Simulation summary

We ran DFT-r2SCAN on Mg3ZnO4 (P4/mmm) (-1.5% uniaxial strain along [100]) and found that its c-axis length is 8.473 Å, its density is 4.515 g/cm³, its mean nearest-neighbour (NN) spacing is 2.094 Å, its minimum first-shell coordination distance d_min of O is 2.091 Å, its longest O–X distance (X = first-shell neighbor) is 2.146 Å and its average transverse strain is 0.326 %.